Simulation summary

Q: What does harmonic transition-state theory on RPBE//rev-vdW-DF2 give for the reaction Ru(C2H5)Cp(CO)2* → Ru(C2H5)Cp(CO)* + CO* on Ru(10-11) (remark: the saddle is mainly another motion than the bond's breaking)?
A: The log10 of the rate constant of the forward reaction in s⁻¹ at 200 °C is 10.7, the log10 of the rate constant of the forward reaction in s⁻¹ at 300 °C is 11.1 and the log10 of the rate constant of the forward reaction in s⁻¹ at 400 °C is 11.4.

Q: What does harmonic transition-state theory on RPBE//rev-vdW-DF2 give for the reaction AlH2(acac)* → AlH(acac)* + H* on Mo(110) (acac: acetylacetonate)?
A: The log10 of the rate constant of the forward reaction in s⁻¹ at 200 °C is 12.9, the log10 of the rate constant of the forward reaction in s⁻¹ at 300 °C is 13.0, the log10 of the rate constant of the forward reaction in s⁻¹ at 400 °C is 13.0, the base-10 logarithm of the per-site reverse rate constant in s⁻¹ at 300 °C and unit coverages is 11.0 and the log10 of the fraction of gas-phase collisions with the surface that lead to reaction at 300 °C is 0.0.

Q: What does harmonic transition-state theory on rev-vdW-DF2 give for the reaction Rh(hfac)(CO)2* → Rh(CF3C(O)CC(CF3)O)(CO)2* + H* on Rh(111) precovered with 0.6 hfac per nm² (1.57 nm² cell, hfac: hexafluoroacetylacetonate) (remark: this method missed its lab check on clean surfaces' barriers; may be too fast, as any rise to the separated fragments isn't counted)?
A: The log10 of the rate constant of the forward reaction in s⁻¹ at 200 °C is 1.2, the log10 of the rate constant of the forward reaction in s⁻¹ at 300 °C is 3.4, the log10 of the rate constant of the forward reaction in s⁻¹ at 400 °C is 4.9 and the log10 of the probability of reaction per impinging gas molecule at 300 °C, provided the layer does not block it is 0.0.

Q: What does harmonic transition-state theory on optB88-vdW//rev-vdW-DF2 give for the elementary step cyclo[CH(O)CHCHCHCH]* → cyclo[CCHCH(O)CHCH]* + H* on the Ir(100) surface (remark: the same calculation in rev-vdW-DF2 missed its lab check on barriers)?
A: The log10 of the rate constant of the forward reaction in s⁻¹ at 200 °C is 4.4, the log10 of the rate constant of the forward reaction in s⁻¹ at 300 °C is 6.0, the log10 of the rate constant of the forward reaction in s⁻¹ at 400 °C is 7.1 and the base-10 logarithm of the per-site reverse rate constant in s⁻¹ at 300 °C and unit coverages is 8.0.